formula; symmetry; method; volume per atom [Å^3/atom]
Ba-Pt-Zn compound BaPtZn3; Cmc21; DFT (r2SCAN); 22